| compound | symmetry | case | method | result | experiment |
|---|---|---|---|---|---|
| α-GeS | - | - | r2SCAN+D4 | compression modulus 28 GPa | bulk modulus = 40.7 GPa (alpha-SnS type) |
| 6R-TaS$_{2}$ | R3m, no. 160 | - | r2SCAN+rVV10 | barrier height for layer gliding 2.25 meV/Å^2; sliding barrier ΔE$_{slide}$ (larger value if there are two inequivalent gaps) 2.55 meV/Å^2 | - |
| NbVO$_{2}$(AsO$_{4}$)$_{2}$ (001) surface | P4/n, no. 85 | - | HSE06, with the vacuum from r2SCAN+rVV10 | electron affinity χ of the lowest-energy surface calculated with HSE06 6.28 eV | - |
| ThGe$_{2}$ | Cmcm, no. 63 | - | RPBE | hydrogen adsorption energy calculated with the RPBE functional -0.31 eV | - |
| Y2BiO2 | Amm2 | - | DFT-r2SCAN | ρ 6.51 g/cm^3; formation energy ΔE$_{cp}$ relative to the most competing phases 52 meV atom⁻¹; atomization energy per atom 6.13 eV per atom; DOS at the Fermi level 0.13 per eV per atom | - |
| Sc$_{2}$Zr$_{17}$Cu$_{6}$Ga$_{3}$Si$_{25}$S$_{4}$ | Amm2, no. 38 | - | DFT-r2SCAN | net spin moment 0.0 Bohr magnetons per atom | - |
| Zr$_{4}$W$_{3}$Mo$_{3}$Re$_{2}$ (01-18) surface | R-3m, no. 166 | - | DFT-r2SCAN | surface energy γ 3.0 J/m2 | - |
| Sc2Mg2Zr2Nb4NiAl9 | R-3m | - | DFT-r2SCAN | ρ 4.74 g/cm^3; formation energy ΔE$_{cp}$ relative to the most competing phases 53 meV atom⁻¹; atomization energy per atom 4.70 eV per atom; DOS at the Fermi level 0.45 per eV per atom | - |
| HfTi$_{3}$N$_{4}$ | Cmmm, no. 65 | - | DFT-r2SCAN | ρ 7.80 g/cm^3; formation energy ΔE$_{cp}$ relative to the most competing phases 31 meV atom⁻¹; atomization energy per atom 6.85 eV per atom; DOS at the Fermi level 0.41 per eV per atom | - |
| NaLiMgGeSe$_{4}$ | I-4, no. 82 | - | the study of doping limits (r2SCAN+rVV10, against HSE06's band edges) | n-type doping limit below the CBM 1.52 eV | - |
| LaAgTa$_{2}$O$_{7}$ | Imma, no. 74 | - | DFT-r2SCAN | ρ 8.12 g/cm^3; formation energy ΔE$_{cp}$ relative to the most competing phases 18 meV atom⁻¹; atomization energy per atom 6.79 eV per atom | - |
| Be$_{4}$Se$_{3}$S | P6$_{3}$mc, no. 186 | arsenic substituting for selenium | the study of a defect (r2SCAN, along one configuration coordinate) | room-temperature linewidth of the acceptor emission band 0.42 eV; Huang-Rhys factor of the defect 7.2 | - |